Within r²SCAN on HSE06 geometries, Be on B's site next to C on N's site in h-BN (P63/mmc) (at the measured lattice, charge 0, spin 1, about C2v symmetry) (remark: the ground state is unsure) is found to have a net spin on all the B atoms of 0.13 electrons, a net spin on all the Be atoms of 0.17 electrons, a net spin on all the C atoms of 1.23 electrons and a net spin on all the N atoms of 0.47 electrons.